| compound | symmetry | functional | remark | static relative permittivity | measured |
|---|---|---|---|---|---|
| B3As2N | Cmc21 | PBEsol | - | 10.4 | - |
| marshite (copper(I) iodide) | - | PBEsol | doubtful | 7.8 | static permittivity = 6.5 |
| Al4P3As | Cm | r²SCAN | - | 9.7 | - |
| H₄MgCdO₄ | #12 | PBE+D3(BJ) | - | 8.8 | - |
| willemite-II silicon nitride | #220 | PBEsol | - | 9.6 | Si3N4 (amorphous): static permittivity = 7.4 (293 K) |
| SnGeSi₂O₈ | #6 | PBEsol | - | 12.5 | - |
| BiBaO₂Cl | #63 | PBEsol | - | 13.4 | - |
| lithium fluoride (LiF) | - | PBEsol | - | 9.4 | static permittivity = 8.9 (table mostly at 300 K) |